formula & case & theory & remark & result \\
\hline
bare amorphous InGaZnO4 & surface Ga atom (bonded to 3 O, and to F of the adsorbate; 1.1 Å below the adsorbate-free surface's top heavy atom) beside intact adsorbed MoF6, coverage 0.86 per nm² & r²SCAN ΔSCF on r²SCAN+rVV10 geometries & its lab check passed, but had no case like this; one small patch, and a learned potential made the glass; partly dissociated, with a bond stretched by over 18%; its calibration, in a metal, may not carry over; a bond of the surface opens & Ga 2p3/2 BE (vs. E_vac of the adsorbate-free surface, one-point calibration to experiment) 1124.04 eV \\
α-cristobalite SiO2(101) with 4.9 single silanols per nm² & adsorbed product of the step O-H* + Hf(MeCp)2Me(OMe) → O-Hf(MeCp)2(OMe)* + CH4, coverage 0.61 per nm² & r²SCAN on r²SCAN+rVV10 geometries & the product may have lower forms & adsorbate-induced vacuum level shift relative to the adsorbate-free surface -0.86 eV \\
CHCHCHCHCH adsorbed on Ru(10-11) & - & r²SCAN+rVV10//rev-vdW-DF2 & the same calculation in rev-vdW-DF2 missed its lab check & formation energy with CH4(g) and H2(g) as reference states 3.52 eV \\
(-111)-oriented monoclinic HfO2 after surface hydroxylation (2.3 × 10¹⁴ terminal and 2.3 × 10¹⁴ bridging OH groups/cm²) & N atom (bonded to 2 C, and to Hf of the surface) of intact adsorbed pyridine, θ = 0.76 nm⁻² & r²SCAN on r²SCAN+rVV10 geometries & - & Bader charge on N in the ground state -1.36 e; net Bader charge of the core-ionized nitrogen atom, core-hole charge included -1.21 e; increase in the adsorbate's Bader electron population with the core hole (an overestimate of the charge transfer) 0.15 \\